Simulation summary

GGA-PBEsol gives Cd2SeS (space group P-4m2) a theoretical density of 5.266 g/cm^3, an average nearest-neighbor distance of 2.561 Å, an avg. distance from Se to its 4 NNs of 2.624 Å and an avg. distance from S to its 4 NNs of 2.540 Å. r²SCAN predicts that SnSi2N4 (space group Pm) has a theoretical density of 4.545 g/cm^3, an average nearest-neighbor distance of 1.790 Å, a cell parameter a of 7.816 Å, a lattice constant b of 3.063 Å, a c-axis length of 7.906 Å and a lattice angle β of the conventional cell of 116.9 deg. rVV10 predicts that PbGeSe2 (space group P21/m) has a theoretical density of 6.517 g/cm^3, an average nearest-neighbor distance of 2.855 Å, a cell parameter a of 4.400 Å, a lattice constant b of 4.198 Å, a c-axis length of 12.08 Å and a lattice angle β of the conventional cell of 90.54 deg. GGA-PBE predicts that ordered Si2.5Ge0.5N4 (space group Pm) has a theoretical density of 3.518 g/cm^3, an average nearest-neighbor distance of 1.750 Å, a cell parameter a of 7.721 Å, a lattice constant b of 2.956 Å, a c-axis length of 7.745 Å and a lattice angle β of the conventional cell of 119.8 deg. GGA-PBEsol predicts that Fe3W (space group Fm-3m) has a theoretical density of 12.20 g/cm^3, an average nearest-neighbor distance of 2.495 Å, a cell parameter a of 5.762 Å, an avg. distance from W to its 8 NNs of 2.495 Å and an avg. distance from Fe to its 8 NNs of 2.495 Å. GGA-PBE predicts that Cd2PbO4 (space group I4/mmm) has a theoretical density of 7.718 g/cm^3, an average nearest-neighbor distance of 2.093 Å, a cell parameter a of 4.285 Å, a c-axis length of 11.63 Å and an avg. distance from Cd to its 9 NNs of 2.792 Å. In experiments on Sc2O3 (cubic, Ia-3), the density is 3860 kg/m³. GGA-PBEsol predicts that Sc2O3 (space group R-3) has a theoretical density of 3.775 g/cm^3, an average nearest-neighbor distance of 2.051 Å, a cell parameter a of 5.360 Å, a c-axis length of 14.63 Å and an avg. distance from Sc to its 3 NNs of 2.073 Å. r²SCAN gives SnGe2S5O (space group P1) a theoretical density of 3.455 g/cm^3, an average nearest-neighbor distance of 2.095 Å, a cell parameter a of 5.624 Å, a lattice constant b of 6.106 Å, a c-axis length of 6.925 Å and an avg. distance from O to its 2 NNs of 1.784 Å. GGA-PBE gives CuAg3O2 (space group Ibam) a theoretical density of 7.683 g/cm^3, an average nearest-neighbor distance of 2.137 Å, a cell parameter a of 6.565 Å, a lattice constant b of 9.231 Å, a c-axis length of 5.980 Å and an avg. distance from Cu to its 4 NNs of 2.075 Å. PBE+D3(BJ) predicts that ordered Hf0.5Zr0.5Cl4 (space group P2) has a theoretical density of 3.351 g/cm^3, an average nearest-neighbor distance of 2.386 Å, a cell parameter a of 6.193 Å, a lattice constant b of 7.395 Å, a c-axis length of 6.316 Å and a lattice angle β of the conventional cell of 108.6 deg. GGA-PBEsol predicts that BiTaNbGe2Sb (space group Imm2) has a theoretical density of 10.77 g/cm^3, an average nearest-neighbor distance of 2.757 Å, a cell parameter a of 5.296 Å, a lattice constant b of 5.296 Å, a c-axis length of 16.50 Å and an avg. distance from Nb to its 9 NNs of 2.844 Å. GGA-PBEsol gives TaVNbWO8 (space group Imm2) a theoretical density of 8.059 g/cm^3, an average nearest-neighbor distance of 1.947 Å, a cell parameter a of 6.686 Å, a lattice constant b of 6.775 Å, a c-axis length of 5.792 Å and an avg. distance from Ta to its 6 NNs of 2.039 Å.